Simulation summary

compound, space group, functional, result
V2OF8, P2/c, r2SCAN+rVV10, formation energy -2.9 eV/atom
La2Co3Sn5, Ibam, r²SCAN, computed fundamental gap including spin–orbit effects 0.00 eV
CsGdS4, P4/nbm, r2SCAN+rVV10 shifted to the HSE06 gap, ordinary refractive index at 589 nm 2.58; refractive index for 589 nm light polarised parallel to the c-axis 2.24
MgZnGa, P-6m2, r²SCAN, electronic DOS at the Fermi energy 0.28 per eV per atom